DFT results

[HSE] hcp aluminum (P63/mmc), -0.8% [0001] uniaxial strain: mean Fermi velocity = 16.58 10⁵ m/s, energy relative to the unstrained cell = 0.466 meV/atom, uniaxial stress, positive in tension = -0.937 GPa
[WC] InAlSn2 (P4/mmm) (remark: doubtful): mean Fermi velocity = 10.47 10⁵ m/s